Computed values

CuF2, two-dimensional (2D) nanosheet
functional: HSEsol
ionization energy: 9.92 eV

GeI2, two-dimensional (2D) nanosheet
functional: PBEsol
ionization energy: 5.76 eV

Hf2ZrS2Se4, sheet, +2.25% uniaxial strain in its plane, at right angles to a shortest lattice vector
functional: r2SCAN+rVV10
remark: doubtful
ionization energy: 6.13 eV

Ga2BiSbSe3Te3, two-dimensional (2D) nanosheet
functional: PBEsol
remark: doubtful
ionization energy: 5.34 eV

GaSe, two-dimensional (2D) nanosheet, in the unit cell of GaS
functional: PBEsol
ionization energy: 5.75 eV

HfSeO, two-dimensional (2D) nanosheet, under an in-plane biaxial strain of +1%
functional: r2SCAN
remark: doubtful
ionization energy: 3.88 eV

PbTe, two-dimensional (2D) nanosheet
functional: PBE
ionization energy: 4.57 eV

WMoO6, two-dimensional (2D) nanosheet
functional: PBE
remark: doubtful
ionization energy: 8.17 eV